{"compound": "PtBaSb", "space_group": "P6_3/mmc, no. 194", "method": "DFT (r2SCAN)", "bulk resistivity at room temperature [μΩ cm]": 64}
{"compound": "CuBaGe", "space_group": "P6_3/mmc, no. 194", "method": "DFT (r2SCAN)", "bulk resistivity at room temperature [μΩ cm]": 31}
{"compound": "TiNbAu", "space_group": "P4/nmm", "method": "DFT-PBEsol", "bulk resistivity at room temperature [μΩ cm]": 25}
{"compound": "LiSi", "space_group": "P4/mmm", "method": "DFT-PBEsol", "bulk resistivity at room temperature [μΩ cm]": 6}
{"compound": "Ac2Ni2I", "space_group": "R-3m", "method": "DFT-PBEsol", "bulk resistivity at room temperature [μΩ cm]": 62}
{"compound": "ThPbTe", "space_group": "I4/mmm, no. 139", "method": "DFT-PBEsol", "bulk resistivity at room temperature [μΩ cm]": 13}
{"compound": "InNbS2", "space_group": "P63/mmc", "method": "DFT-PBEsol", "bulk resistivity at room temperature [μΩ cm]": 58}
{"compound": "ScPd5H2", "space_group": "Cmmm", "method": "DFT (r2SCAN)", "bulk resistivity at room temperature [μΩ cm]": 25}